The V_As–Si_Ga complex in cubic gallium(III) arsenide (charge 0, Cs symmetry, atom: the defect's Si, with 3 As as neighbours) was studied in r2SCAN meta-GGA, where its Einstein wavenumber ν̃_E in the stiffest direction with the remaining atoms held fixed equals 280 cm^-1, its middle principal Einstein frequency of the atom with the rest of the lattice held fixed equals 271 cm^-1 and its Einstein-oscillator wavenumber ν̃_E for one atom vibrating along its axis of smallest force constant in an otherwise rigid lattice equals 246 cm^-1.
Within DD-PBE0 on HSE06 geometries, the point defect Ca_Ga in wurtzite gallium(III) nitride (space group P63mc) (charge 0, spin 1/2, about Cs symmetry, nucleus: N with 3 Ga at 1.96 to 1.98 Å and 1 Ca at 2.26 Å, with the most spin) is found to have a ¹⁴N Fermi contact hyperfine constant of 24.9 MHz, a nitrogen-14 anisotropic hyperfine parameter (A∥ − a)/2 of 34.0 MHz, a ¹⁴N nuclear quadrupole coupling constant of 3.55 MHz and a local spin population from Voronoi analysis of 0.717 electrons.